First-principles data

* Co4CuFeSc2C2 in I4/mmm, no. 139: vdW-DF3-opt1 cell volume per atom 11 Å^3/atom